First-principles data

Crystal, Space group, Functional, Remark, Highest phonon wavenumber at q = 0 (without LO–TO splitting) [cm⁻¹]
monoclinic Pb₄O₂SBr₂, "C2/m, No. 12", DFT-r2SCAN, without LO-TO splitting, 438